{"formula": "XeIF7(110)/HfO2(010) [Pbca] junction, lattice match 2", "xc": "r²SCAN+rVV10", "work of separation W_sep [J/m2]": 1.16, "minimum distance across the interface d_min [Å]": 1.90, "interface dipole barrier [eV]": 0.375}
{"formula": "AgAlTe2", "sg": "I-42d", "xc": "DD-r²SCANH with spin-orbit coupling", "computed Eg [eV]": 2.19, "experiment": "band gap 2.27 eV"}